First-principles data

1. titanium osmium phosphide (TiOsP) (P31m, #157), neutral Os vacancy (VOs), 27-atom simulation cell, with respect to the elemental phases: r2SCAN E_f 0.63 eV
2. gallium aluminum oxide (GaAl3O6) (Cm, #8), neutral O vacancy (VO) (site 1 of 6), 30-atom simulation cell, with respect to the elemental phases: MACE-MPA-0 (machine-learned potential) E_f 7.26 eV